Calculated properties

PBE run on MgZnCd4O6 (space group P3m1) finished: formation energy referenced to the P3m1 phases of MgZn5O6 and MgCd5O6 = 21.71 meV/atom